Calculated properties

crystal & space group & functional & avg. NN distance at the Ta site (8 neighbors) [angstrom] \\
\hline
W7Ta & #12 & GGA-PBE & 2.776 \\